With HSE06, we obtain for NiCuGaAl in F-43m an electronic DOS in a window of about ±0.2 eV centered on the Fermi energy of 0.175 states/eV per atom, a mean Fermi speed of 13.90 10⁵ m/s, an isotropic shear modulus μ (Hill approximation) of 51.62 GPa, a polycrystalline Young's modulus (Hill) of 138.5 GPa, a single-crystal elastic constant C11 of 170.4 GPa and a single-crystal elastic constant C12 of 133.6 GPa. Calculations on LaAu₂PdGa₂ in P-3m1 with LDA yield an electronic DOS in a window of about ±0.2 eV centered on the Fermi energy of 0.404 states/eV per atom. Calculations on Sc₂ZnSb₄ in P-4m2 (-1.6% biaxial strain in the (001) plane) with vdW-DF2 (remark: doubtful: the k-mesh, or the interpolation on it, may be too coarse) yield an electronic DOS in a window of about ±0.2 eV centered on the Fermi energy of 0.364 states/eV per atom. With HSE06, we obtain for 4H-metallic silver in P6₃/mmc (-2% uniaxial strain along [11-20]) an electronic DOS in a window of about ±0.2 eV centered on the Fermi energy of 0.236 states/eV per atom and a mean Fermi speed of 15.90 10⁵ m/s. With r2SCAN+SOC, we obtain for Hf8Si in I4/mmm an electronic DOS in a window of about ±0.2 eV centered on the Fermi energy of 0.897 states/eV per atom. Calculations on MoNi₃ in P6₃/mmc with r2SCAN yield an electronic DOS in a window of about ±0.2 eV centered on the Fermi energy of 0.986 states/eV per atom. With rVV10, we obtain for Os₂Fe₄GaSn in Amm2 (+2.4% biaxial strain in the (010) plane, other dimensions held) an electronic DOS in a window of about ±0.2 eV centered on the Fermi energy of 0.950 states/eV per atom, a degree of spin polarisation around E_F of -6.50 % and a maximum spin magnetic moment on a single atom of 2.306 μ_B. With r2SCAN, we obtain for CsCl-type RuGa an electronic DOS in a window of about ±0.2 eV centered on the Fermi energy of 0.842 states/eV per atom and a mean Fermi speed of 5.070 10⁵ m/s. Calculations on CePdAs2 in P4/nmm with HSE06 yield an electronic DOS in a window of about ±0.2 eV centered on the Fermi energy of 0.644 states/eV per atom. With revTPSS, we obtain for TaNb4Ru5 in P2/m (at 7.5 GPa) an electronic DOS in a window of about ±0.2 eV centered on the Fermi energy of 0.659 states/eV per atom. Calculations on Mo₄CrMn₃ in P4/mmm (+1% biaxial strain in the (001) plane) with mBEEF (remark: doubtful) yield an electronic DOS in a window of about ±0.2 eV centered on the Fermi energy of 0.913 states/eV per atom, a degree of spin polarisation around E_F of 36.39 % and a maximum spin magnetic moment on a single atom of 2.900 μ_B. Calculations on LiYbSn in P-6m2 (on the lattice of LiYbPb) with SCAN yield an electronic DOS in a window of about ±0.2 eV centered on the Fermi energy of 0.426 states/eV per atom. Calculations on Ba₂FeF₆ in I4/mmm with LDA yield an electronic DOS in a window of about ±0.2 eV centered on the Fermi energy of 0.597 states/eV per atom, a degree of spin polarisation around E_F of -100 % and a maximum spin magnetic moment on a single atom of 3.605 μ_B. Measurements on it find an ordered moment of 3.46 μB (for Fe, 4.2 K). Calculations on ordered LaPd₂Ga₀.₅Al₁.₅ in P-4m2 (-3.6% uniaxial strain along [001], other dimensions held) with LDA+SOC yield an electronic DOS in a window of about ±0.2 eV centered on the Fermi energy of 0.584 states/eV per atom and a longitudinal stress in uniaxial tension (+) or compression (−) of -6.026 GPa. With LDA (VWN), we obtain for Nb₄Mo₃Ru in Pmmm an electronic DOS in a window of about ±0.2 eV centered on the Fermi energy of 0.598 states/eV per atom. Calculations on TiNi₂Ga in P4/mmm with BEEF-vdW yield an electronic DOS in a window of about ±0.2 eV centered on the Fermi energy of 0.825 states/eV per atom, a mean Fermi speed of 2.618 10⁵ m/s, an isotropic shear modulus μ (Hill approximation) of 48.80 GPa, a polycrystalline Young's modulus (Hill) of 131.6 GPa, a single-crystal elastic constant C11 of 177.2 GPa and a single-crystal elastic constant C12 of 134.3 GPa. With r2SCAN+rVV10, we obtain for Mo₃B₄ in Immm an electronic DOS in a window of about ±0.2 eV centered on the Fermi energy of 0.416 states/eV per atom. Calculations on PdNi₂Si₄ in R-3m with LAK yield an electronic DOS in a window of about ±0.2 eV centered on the Fermi energy of 0.254 states/eV per atom. With HSE06, we obtain for YMgAl4 in F-43m an electronic DOS in a window of about ±0.2 eV centered on the Fermi energy of 0.460 states/eV per atom. With LDA, we obtain for MnP-type zirconium monotelluride (at 2 GPa) an electronic DOS in a window of about ±0.2 eV centered on the Fermi energy of 0.425 states/eV per atom. Calculations on LuAuSi in P-6m2 (+2.25% uniaxial strain along [0001], other dimensions held) with PBEsol yield an electronic DOS in a window of about ±0.2 eV centered on the Fermi energy of 0.254 states/eV per atom, a strain energy per atom of 3.956 meV atom⁻¹ and a longitudinal stress in uniaxial tension (+) or compression (−) of 3.007 GPa. Calculations on CdScRhPt in F-43m with WC yield an electronic DOS in a window of about ±0.2 eV centered on the Fermi energy of 0.537 states/eV per atom and a mean Fermi speed of 3.883 10⁵ m/s. With PBEsol, we obtain for TaCo3Si5 in I-4m2 an electronic DOS in a window of about ±0.2 eV centered on the Fermi energy of 0.305 states/eV per atom, an isotropic shear modulus μ (Hill approximation) of 87.89 GPa, a polycrystalline Young's modulus (Hill) of 229.5 GPa, a single-crystal elastic constant C11 of 326.2 GPa, a single-crystal elastic constant C12 of 117.5 GPa and a single-crystal elastic constant C13 of 147.8 GPa. With LDA, we obtain for SrRu2Ga5 in Immm an electronic DOS in a window of about ±0.2 eV centered on the Fermi energy of 0.495 states/eV per atom. With LAK, we obtain for Nb₂W₃Pt in Cmmm an electronic DOS in a window of about ±0.2 eV centered on the Fermi energy of 0.935 states/eV per atom. With r2SCAN, we obtain for USi₃ (uranium trisilicide) in Pm-3m (+1.5% biaxial strain in the (001) plane) an electronic DOS in a window of about ±0.2 eV centered on the Fermi energy of 0.704 states/eV per atom, a mean Fermi speed of 4.381 10⁵ m/s, a strain energy per atom of 6.105 meV atom⁻¹ and an average in-plane stress (σ_xx + σ_yy)/2 (tensile > 0) of 3.824 GPa. With HSE06, we obtain for Ba6GaBiSb in P-6 an electronic DOS in a window of about ±0.2 eV centered on the Fermi energy of 0.782 states/eV per atom. With rev-vdW-DF2, we obtain for PtVMoS₆ in Cm (on the lattice of PtVMoSe6) an electronic DOS in a window of about ±0.2 eV centered on the Fermi energy of 0.443 states/eV per atom. With SCAN, we obtain for CdAsP in C2 (at 2 GPa) an electronic DOS in a window of about ±0.2 eV centered on the Fermi energy of 0.290 states/eV per atom. Calculations on Sc4SnSbTe2 in P2/m (on the lattice of Sc4SnAsTe2) with r2SCAN yield an electronic DOS in a window of about ±0.2 eV centered on the Fermi energy of 0.303 states/eV per atom. With PBEsol, we obtain for HfV2C2 in R-3m (+3% uniaxial strain along [11-20]) an electronic DOS in a window of about ±0.2 eV centered on the Fermi energy of 0.455 states/eV per atom, a strain energy per atom of 10.91 meV atom⁻¹ and a longitudinal stress in uniaxial tension (+) or compression (−) of 10.21 GPa. With PBEsol+SOC, we obtain for Sr2Ni3Sb4 in P-4m2 an electronic DOS in a window of about ±0.2 eV centered on the Fermi energy of 0.499 states/eV per atom.